Simulation summary

Task: estimate the vdW-DF3-opt2 result for K3As (P6_3/mmc).
Answer: density 2.19 g/cm³ and energy above competing phases -83 meV/atom
In the lab, it shows a density of 2.14 g/cm³.

Q: What does r²SCAN give for Cd(SCN)2 (P2_1/c) (remark: without LO-TO splitting)?
A: The highest zone-center phonon frequency is 2165 cm-1.

Q: What does r2SCAN+rVV10 give for antifluorite K2PtCl6?
A: The formation energy is -1.52 eV/atom.
When it is measured, the formation enthalpy is -296 kcal/mol.

Task: estimate the r²SCAN result for ThRuSb (P-62m).
Answer: formation energy -0.78 eV/atom